According to DFT-LDA, a (11-20)-oriented Co2Cu5 surface in R-3m (3.7 Å thick) has a magnetization M of 0.51 μ_B/atom.